[DFT (PBEsol)] hydroxylated α-cristobalite SiO2(101) (single silanols, 4.9 OH/nm²), band of the bend of OH bonded to Zr (2 modes per cell) at the reacting site before the step Zr-O-H* + Hf(NMe2)4 → Zr-O-Hf(NMe2)3* + HNMe2 (earlier: ZrCl4 binds at O-H and loses Cl as HCl, then H2O replaces the grafted group's Cl with OH, releasing HCl (three times)), supercell cross-section 1.6 nm² (remark: such values missed their lab check in r2SCAN+rVV10; less sure, as it couples to atoms that were held): harmonic band position averaged over modes with intensities as weights = 638 1/cm